a near-interface Ge vacancy, HfO<sub>2</sub>/SiO<sub>2</sub> on (001) Si<sub>0.75</sub>Ge<sub>0.25</sub> strained to the Si lattice (Si<sub>0.75</sub>Ge<sub>0.25</sub> side of interface 4, 1.7 Å in, lower Si<sub>0.75</sub>Ge<sub>0.25</sub> (001) face against SiO<sub>2</sub>, 4 Si first neighbours) was studied in HSE06 (remark: one site in one model; one charge is only metastable; the defect moves or rebonds away from this site; includes a wider rearrangement of the stack; this method missed its lab check; includes rebonding), where its vertical level above valence band of Si0.75Ge0.25 (charge -2 to -1) equals 0.52 eV, its relaxation energy after the vertical transition (charge -2 to -1) equals 0.68 eV and its mass-weighted displacement ΔQ between the charge states (-1/-2) equals 10.9 amu^½ Å.